α-cristobalite SiO2(101) with 4.9 single silanols per nm², reaction O-TaCl4* + AlEt3 → O-TaEtCl3* + AlEt2Cl (ligand swap with a co-reactant; following O-H* + TaCl5 → O-TaCl4* + HCl; the grafted Ta is bonded to one O and one OH of the surface), 1.63 nm² cell
functional: transition-state theory on r²SCAN+rVV10
remark: not checked against measurements; a lower path may exist; the products lie above the transition state
log10 of the rate constant in s⁻¹ from the adsorbed state at 100 °C: 6.9
log10 of the rate constant in s⁻¹ from the adsorbed state at 200 °C: 8.0
log10 of the rate constant in s⁻¹ from the adsorbed state at 300 °C: 8.8
log10 of the rate constant in s⁻¹ from the adsorbed state at 400 °C: 9.3